Simulation summary

When BiInTe (P-3m1) is calculated with vdW-DF-cx, the cell volume per atom is 35 A^3/atom.